DFT results

r2SCAN on r2SCAN+rVV10 geometries run on bare, unpassivated (001) surface of the C54 polymorph of TiSi2, surface Ti atom (bonded to 8 Si; 0.1 Å below the surface's top heavy atom; one of 8 alike) (remark: the thin slab distorts; the surface is metastable, as it has a lower form) finished: ground-state Bader charge of Ti = 1.21 e, Bader charge of Ti with the core hole (hole charge included) = 0.81 e
r2SCAN on r2SCAN+rVV10 geometries run on clean (100)-oriented TiN surface, surface Ti atom (bonded to 5 N, and to F of the adsorbate; 0.1 Å below the adsorbate-free surface's top heavy atom; one of 2 alike) beside reacted octafluorocyclobutane (split into C4F6 (on Ti) and 2 × F (on Ti)), adsorption density 0.86 nm⁻² (remark: other products may be lower) finished: ground-state Bader charge of Ti = 1.85 e, Bader charge of Ti with the core hole (hole charge included) = 1.48 e